First-principles data

We ran PET-MAD-S 1.6 (machine-learned potential) on Sc2CuPd in Fm-3m and found that its lowest ω_opt(Γ) (< 0 if imaginary) is 74.12 1/cm.
When KInS (potassium indium sulfide) in P21/m ((001) biaxial strain, ε = +1%) is calculated with GGA-PBEsol, the lowest ω_opt(Γ) (< 0 if imaginary) is 50.97 1/cm.
We ran GGA-PBEsol on ordered HgS0.6Te0.4 in I-4m2 and found that its lowest ω_opt(Γ) (< 0 if imaginary) is 10.62 1/cm, its average lattice thermal conductivity at 300 K is 0.580 W/(m K), its κ_L perpendicular to c at 300 K is 0.618 W/(m K) and its κ_l,avg (300 K, no isotope scattering) is 0.581 W/(m K).
When MgHgZn2S4 in P-4m2 is calculated with GGA-PBEsol, the lowest ω_opt(Γ) (< 0 if imaginary) is 35.40 1/cm.
When MoNi in Pmma (on the lattice of MoPt) is calculated with r²SCAN, the lowest ω_opt(Γ) (< 0 if imaginary) is 17.12 1/cm.
We ran HSE06 on InGaPSb in P3m1 (sheared by +6.75% between the [0001] and [1-100] axes) and found that its lowest ω_opt(Γ) (< 0 if imaginary) is 48.41 1/cm.
When SrPtPdGa2 in I-4m2 is calculated with PET-OMAD-S (machine-learned potential) (remark: doubtful: it relaxed to a cell whose proportions differ from the given one's by over 8%), the lowest ω_opt(Γ) (< 0 if imaginary) is 66.22 1/cm.
We ran r²SCAN on ZnS (zinc sulfide) in P3m1 ((0001) biaxial strain, ε = +1.6%) and found that its lowest ω_opt(Γ) (< 0 if imaginary) is 34.24 1/cm, its average electronic part of the relative permittivity is 5.407, its zero-frequency electronic refractive index (directional average) is 2.325 and its refractive index difference n_e − n_o is -0.013. When unstrained ZnS (phase not stated) is measured, the electronic permittivity is 5.2 and the refractive index is 2.356 (Ag-activated). When unstrained ZnS (wurtzite, P63mc) is measured, the size of the birefringence is 0.004 (single crystal, at 1400 nm).
We ran GGA-PBEsol on Cd2Hg3S3Se2 in Imm2 ((001) biaxial strain, ε = +1.2%) and found that its lowest ω_opt(Γ) (< 0 if imaginary) is 22.92 1/cm.
When TlCu3O2 (thallium copper oxide) in P2 (external pressure of 20 GPa) is calculated with GGA-PBEsol, the lowest ω_opt(Γ) (< 0 if imaginary) is 15.56 1/cm.
When the Pd-Pt compound Pd5Pt in P4/mmm (constrained to the Pd5Ni lattice) is calculated with MACE-MPA-0 (machine-learned potential), the lowest ω_opt(Γ) (< 0 if imaginary) is 72.68 1/cm.
When D022 VNi3 ((001) biaxial strain, ε = +1.5%) is calculated with MEAM (force field), the lowest ω_opt(Γ) (< 0 if imaginary) is 166.1 1/cm.
We ran PET-OMAD-S (machine-learned potential) on MgCd2Se3 (magnesium cadmium selenide) in Cmc21 (ε_biax = +2% in the (001) plane, all other strains zero) and found that its lowest ω_opt(Γ) (< 0 if imaginary) is 37.46 1/cm.
We ran r²SCAN on Cd2SnO4 (cadmium tin oxide) in Pbam ((100) biaxial strain, ε = -1.2%) and found that its lowest ω_opt(Γ) (< 0 if imaginary) is 77.18 1/cm.
We ran GGA-PBEsol on the Rh-Pd-Zn-Al compound RhPdZnAl in P4mm and found that its lowest ω_opt(Γ) (< 0 if imaginary) is 126.1 1/cm, its phonon-limited basal-plane resistivity at 300 K is 6.677 μΩ·cm, its e-ph resistivity at 300 K (I ∥ c) is 9.127 μΩ·cm, its λ_ep is 0.187 and its mean free path of electrons at 300 K is 24.06 nm.
We ran GGA-PBEsol on the Ba-Y-Li-Ag compound Ba2Y2LiAg3 in I4mm (-0.5% axial strain in the [001] direction) and found that its lowest ω_opt(Γ) (< 0 if imaginary) is 45.72 1/cm.